Computed values

At the HSE06 level, tetragonal Ga5AsSb4 (space group I-4) (+0.75% (110) biaxial strain) shows a c of 6.088 angstrom, a ρ of 5.429 g cm⁻³, a mean nearest-neighbour (NN) spacing of 2.572 angstrom, a d_min(Ga–first shell) of 2.490 angstrom, a longest center-to-vertex distance in the Ga coordination polyhedron of 2.672 angstrom and an out-of-plane strain normal to (110) of -0.470 %.